Calculated properties

Hf3ZrC2N2 (space group I4/mmm), neutral Zr vacancy, 32-atom cell, from the pure elements
functional: PBEsol
defect formation enthalpy ΔH_f: 5.2 eV

MnAsPO6 (space group P312)
functional: LDA+U
remark: doubtful: it includes the strain energy of another functional's geometry
enthalpy of mixing ΔH_mix from the P-31m end members MnP2O6 and MnAs2O6: 13.47 meV per atom